Calculated properties

the aqueous conversion of [Mn(C6H4O2)(H2O)4] (octahedral, sextet, ligand bound by 2 phenolic O) to [Mn(C6H4O2)(H2O)3] (trigonal bipyramidal, sextet, ligand bound by 2 phenolic O), balanced by liquid water; ligand, in any protonation state: catecholate | LC-ωPBE-D3(BJ)/SMD//B3LYP-D4 with no outer waters (remark: not checked against measurements) | ΔG° at 25 °C -0.7 kJ/mol
α-cristobalite SiO2(101) with 4.9 single Si-OH groups per nm², reaction O-WF5* + BEt3 → O-WEtF4* + BEt2F (ligand swap with a co-reactant; following O-H* + WF6 → O-WF5* + HF; the grafted W is bonded to one O of the surface), surface supercell of 1.63 nm² | r²SCAN+rVV10 | length of the newly formed W-C bond in the product 2.13 Å
gas-phase dissociative electron attachment e⁻ + Rh(Me-amd)(CO) → Rh(Me-amd)⁻ + CO, Me-amd: N,N'-dimethylacetamidinato | r²SCAN-D4//ωB97X-D3(BJ) (remark: not checked against measurements; a ground state's spin is unsure) | thermochemical threshold at 0 K 2.34 eV
pair of neutral Na and Mn atoms in vacuum, most stable electronic state found within the spin-unrestricted approach | scalar-relativistic r²SCAN | ⟨S²⟩ at 1 Å 2.02 | ⟨S²⟩ at 1.1 Å 2.17 | ⟨S²⟩ at 1.2 Å 6.04 | ⟨S²⟩ at 1.3 Å 6.06 | ⟨S²⟩ at 1.4 Å 6.21 | ⟨S²⟩ at 1.5 Å 6.25
bare TiN(100) slab, WCl5 adsorbed on a full inhibitor layer of aniline (bound by aniline → C6H6N* + ½ H2; 4.5 per nm²), less one molecule per cell,, supercell area of 1.78 nm² | optB88-vdW//r²SCAN+rVV10 (remark: not checked against measurements; the adsorbed precursor is ionized, so this holds only at about one per cell) | ΔE_ads for the molecularly adsorbed state (negative = stable) -1.11 eV
dissociative ionization of gaseous CH3CF3 into CH3CF2 + F⁺ + 2 e⁻ by electron impact, parent molecule: 1,1,1-trifluoroethane | PBE0-D3(BJ)//ωB97X-D3(BJ) | thermochemical threshold at 0 K 22.70 eV
gas-phase reaction MoOCl4 + Si(OH)(OSiH3)3 → MoO(OH)Cl3 + SiCl(OSiH3)3, second reactant: a molecular model of a lone silanol; surface modeled: silica | PW6B95-D3(BJ)//ωB97X-D3(BJ) (remark: not checked against measurements) | enthalpy change from reactants to products at 298 K 20.3 kJ/mol
gas-phase dissociative ionization e⁻ + Si(O)Me → SiMe + O⁺ + 2 e⁻ | CCSD(T)//ωB97X-D3(BJ) (remark: not checked against measurements) | thermochemical threshold at 0 K 19.57 eV
dissociative ionization of gaseous RuOCl4 into RuCl4 + O⁺ + 2 e⁻ by electron impact | CCSD(T)//ωB97X-D3(BJ) (remark: not checked against measurements; some of this molecule's thresholds have a large triples correction; a ground state's spin is unsure) | thermochemical threshold at 0 K 16.99 eV
reaction Ir(cod)Cp(g) + 26 H2O(g) → Ir(s) + 13 CO2(g) + 69/2 H2(g), cod: 1,5-cyclooctadiene | optB88-vdW//rev-vdW-DF2 (remark: this method missed its lab check, putting depositions too far uphill) | electronic energy of reaction 10.01 eV | reaction free energy at 200 °C with each gas at 1 bar -6.74 eV | reaction free energy at 300 °C with each gas at 1 bar -8.95 eV | reaction free energy at 400 °C with each gas at 1 bar -11.27 eV
amorphous In-Ga oxide (In:Ga = 2:1), O atom (bonded to 4 In at 2.13 to 2.28 Å), defect-free, quenched sample 1 | HSE06 on r²SCAN geometries (remark: such values missed their lab check; a learned potential made the glass) | ¹⁷O C_Q -3.00 MHz
gas-phase dissociation Ta(NEt)H3 → Ta(NEt)H2 + H | PBE0-D3(BJ)//ωB97X-D3(BJ) (remark: not checked against measurements) | bond cleavage energy at 0 K 3.29 eV